Calculated properties

SnGeO₄ [Pmmm, no. 47]
functional: HISS
calculated energy gap: 4.0 eV

FrCuO [Cmcm, no. 63]
functional: DFT (PBEsol)
aggregate shear-wave velocity VS: 1.022 km/s
Debye temperature (elastic): 115.3 K

Ba₂AlSnAs [P2₁/m, no. 11]
functional: MACE-MPA-0 (machine-learned potential)
formation enthalpy: -0.7 eV atom⁻¹

(100) BaAg₂Zn₂ surface [I4/mmm, no. 139], film thickness 4.7 Å
functional: r2SCAN meta-GGA
remark: doubtful
density of states within about 0.2 eV of the Fermi energy: 0.477 states/eV per atom

GaAl2BAs4 [R3m], Si substituting for Ga, 1 in 4
functional: DFT-LDA
remark: doubtful: it includes the strain energy of another functional's geometry
energy of substitution: 1.1 eV

SnGeSc₄Te₈ [C222, no. 21]
functional: rSCAN
remark: doubtful
directionally averaged hole effective mass (harmonic mean): 0.444 m_0

Ti₂AlC MAX phase [P6₃/mmc, no. 194], S incorporated on the C sublattice (S(C)), 1/8 substitution
functional: MS0
remark: doubtful: it includes the strain energy of another functional's geometry
energy of substitution: 0.1 eV

(001) Ti₂Ga surface [Cmcm, no. 63], film thickness 11.3 Å
functional: HSE06 hybrid DFT
workfunction: 4.3 eV

(010) K₂PbSeTe surface [P2₁/m, no. 11], film thickness 6.8 Å
functional: DFT (PBEsol)
valence band maximum below the vacuum level: 3.9 eV

InGa₃N₂Sb₂ [Cm, no. 8]
functional: DFT (PBEsol)
calculated energy gap: 0.0 eV

6R-tantalum disulfide, Cu incorporated on the Ta sublattice (Cu(Ta)) (site 1 of 2), 1/8 substitution
functional: r2SCAN+rVV10
lattice parameter a: 3.374 angstrom
c lattice constant: 35.68 angstrom
average nearest-neighbor distance at the 6-coordinate dopant site: 2.437 angstrom
change in average atomic volume: 0.975 %

(11-20) In₅N₃P₂ surface [R3m, no. 160], film thickness 5.6 Å
functional: DFT (PBEsol)
valence band maximum below the vacuum level: 5.1 eV